Calculations on Sc/W co-substituted anatase TiO2 with 2 Sc and 1 W on the Ti sublattice per 8 f.u. (lowest arrangement found, stress-free, space group Cm, the ideal anatase cell's axes a ≤ b) with PBEsol on r2SCAN+rVV10 geometries (remark: not checked against measurements) yield a mean Z*_aa(W) of 6.95 e, an avg. W Born effective charge (BEC, bb component) of 7.25 e, an average Born effective charge of W along the c axis of 7.51 e, a mean Z*_aa(O) of -3.03 e, an avg. O Born effective charge (BEC, bb component) of -2.97 e and an average Born effective charge of O along the c axis of -2.64 e.

With PBEsol on r2SCAN+rVV10 geometries, we obtain for rutile TiO2 with 2 La for Ti and 1 W for Ti in 8 formula units (lowest arrangement found, stress-free, space group P1, the ideal rutile cell's axes a ≤ b) (remark: not checked against measurements; the rutile cell is partly reconstructed) a mean Z*_aa(W) of 6.40 e, an avg. W Born effective charge (BEC, bb component) of 6.58 e, an average Born effective charge of W along the c axis of 7.78 e, a mean Z*_aa(O) of -2.49 e, an avg. O Born effective charge (BEC, bb component) of -2.44 e and an average Born effective charge of O along the c axis of -2.67 e.